gaseous SbCl2(OMe)⁺ (doublet, cation of: dichloro(methoxo)antimony) was studied in ωB97X-D3(BJ), where its centre-to-ligand Sb–Cl distance equals 2.276 Å, its distance between Sb and O equals 2.211 Å, its Cl–Sb–Cl angle equals 98 degrees and its chlorine–antimony–oxygen angle equals 90 degrees.
the gas-phase oxidative addition Mo(CH2CHCH2)Cp(CO) + HCl → MoH(CH2CHCH2)CpCl(CO) was studied in transition-state theory with Eckart tunneling on ωB97M-V//ωB97X-D3(BJ) (remark: this method missed its lab check on rates; part of the path wasn't followed, so the barrier may be higher; overstated, as the saddle lies below the reactants; may be far slower at low pressure), where its log10 k at 100 °C (high-pressure limit, k in cm³ molecule⁻¹ s⁻¹) equals -9.4, its log10 k at 200 °C (high-pressure limit, k in cm³ molecule⁻¹ s⁻¹) equals -9.5, its log10 k at 300 °C (high-pressure limit, k in cm³ molecule⁻¹ s⁻¹) equals -9.7 and its log10 k at 400 °C (high-pressure limit, k in cm³ molecule⁻¹ s⁻¹) equals -10.1.
Within r2SCAN+rVV10, the CHF3 adsorption complex on clean Mo(110) (0.89 intact molecules per nm²) is found to have a distortion energy of the surface on adsorption of 0.01 eV, an adsorbate deformation energy of 0.01 eV, an interaction energy of the deformed adsorbate and surface of -0.29 eV, a non-local dispersion part of the adsorption energy of -0.19 eV, a ΔZPE_ads of 0.01 eV and a maximum harmonic frequency of the adsorbate of 3089 cm⁻¹.
Pt_5/Gr (unreacted with the surface) was studied in r2SCAN+rVV10 (remark: this method missed its lab check; the flat form may be barely stable, or a saddle), where its energy of the heaped or upright form less the flat-lying form equals -1.81 eV.
the isolated neutral Mn–Au diatomic system (lowest unrestricted SCF solution located) was studied in scalar-relativistic Hartree-Fock (remark: unlike r2SCAN's), where its N↑ − N↓ at 0.4 Å separation equals 2, its N↑ − N↓ at 0.45 Å separation equals 2, its N↑ − N↓ at 1.3 Å separation equals 6, its N↑ − N↓ at 1.4 Å separation equals 6 and its N↑ − N↓ at 1.5 Å separation equals 6.
Within collision theory for hard spheres 5 Å across, the gas-phase ligand exchange Ti(N(CH3)2)4 + AlCl3 → Ti(N(CH3)2)3Cl + Al(N(CH3)2)Cl2 (remark: not checked against measurements; no saddle was found, and the real rate may be far lower) is found to have a base-10 logarithm of an upper limit to the limiting high-pressure rate constant k∞ in cm³ molecule⁻¹ s⁻¹ at 100 °C of -9.6, a base-10 logarithm of an upper limit to the limiting high-pressure rate constant k∞ in cm³ molecule⁻¹ s⁻¹ at 200 °C of -9.6, a base-10 logarithm of an upper limit to the limiting high-pressure rate constant k∞ in cm³ molecule⁻¹ s⁻¹ at 300 °C of -9.5 and a base-10 logarithm of an upper limit to the limiting high-pressure rate constant k∞ in cm³ molecule⁻¹ s⁻¹ at 400 °C of -9.5.
magnesium-doped P6₃mc GaN with 1.39% substitution on the gallium sublattice (6.1×10²⁰ dopant atoms/cm³) (periodic charge-neutral doping, pristine r2SCAN lattice constants, SOC not included) was studied in LAK on r2SCAN geometries (remark: the same calculation in HSE06 missed its lab check), where its calculated carrier-induced bandgap shift at matched hole density (undoped host, uniform neutralising background) equals 0.014 eV, its shift of the absorption edge to higher energy in the dopant-free host with the same number of holes in jellium equals 0.184 eV, its optical effective mass m*_opt of the dopant-free host with as many holes and a uniform neutralizing background equals 1.49 m₀ and its unscreened free-carrier plasma energy of the dopant-free host under p-type jellium doping to the same carrier concentration equals 0.750 eV.
Within binary-encounter-Bethe (BEB) theory on Hartree-Fock orbitals with an ωB97M-V threshold, gaseous IrHCl2 (name: dichlorohydridoiridium) (remark: not checked against measurements; Hartree-Fock's electronic state may differ from DFT's) is found to have a ⟨σ_ion v⟩ for Maxwellian electrons at kT_e = 2 eV of 1.8e-16 m³/s, a ⟨σ_ion v⟩ for Maxwellian electrons at kT_e = 3 eV of 1.8e-15 m³/s, a ⟨σ_ion v⟩ for Maxwellian electrons at kT_e = 5 eV of 1.3e-14 m³/s and a ⟨σ_ion v⟩ for Maxwellian electrons at kT_e = 10 eV of 7.5e-14 m³/s.
Within transition-state theory on r2SCAN+rVV10, the reaction [C6H5N]H* + Ru(EtCp)(NC4H4) → [C6H5N]Ru(NC4H4)* + EtCpH (Ru(EtCp)(NC4H4) = (ethylcyclopentadienyl)(pyrrolyl)ruthenium) at a full inhibitor layer of aniline (bound by aniline → C6H6N* + ½ H2; 1.9 per nm²) on bare Ru(0001) (1.57 nm² cell, gas at 10 Pa) (remark: not checked against measurements; a higher saddle may lie on the way; other bonds change too; with estimated vibrations) is found to have a log10 of the net rate per site in s⁻¹ at 150 °C, for this reaction in the absence of competing ones of -9.3, a log10 of the net rate per site in s⁻¹ at 250 °C, for this reaction in the absence of competing ones of -5.0 and a log10 of the net rate per site in s⁻¹ at 350 °C, for this reaction in the absence of competing ones of -2.1.
Within LAK + Boltzmann transport with a constant mean free path, La2PI2 (P-3m1) (r2SCAN structure) (remark: the same calculation in r2SCAN missed its lab check; without dispersion, so weakly bound layers or chains may lie too far apart; so anisotropic that a polycrystal's value can lie far from the mean; numerically unsure, as it hardly conducts in one direction) is found to have an apparent carrier density 1/(e·abs(⟨RH⟩)) at 295 K of 0.899 ×10²² cm⁻³.
Within HSE, an aluminum interstitial defect in ceria (cerium(IV) oxide) (remark: this charge state isn't settled) is found to have a dNN(Al–O) at q = +3 of 1.79 Å and a dNN(Al–O) at q = +2 of 1.79 Å.
Within r2SCAN+rVV10, the reaction Si-N + H2S → Si-SH + H-N of one molecule with one Si-N bond in hydrogenated amorphous silicon carbonitride (SiCN:H) with 39% H (modelled as Si36N22C28H54) (at one 1.77 Å bond picked for a low transition state, with the attacked Si bonded to 2 N and 2 C, and the leaving N to 1 H and 2 Si at angles of 116° and 118° to the bond, before the molecule comes) (remark: the glass is a bond-switching model) is found to have a net Bader charge of the silicon atom under attack of 2.87 e and a Bader charge of the leaving nitrogen of -1.93 e.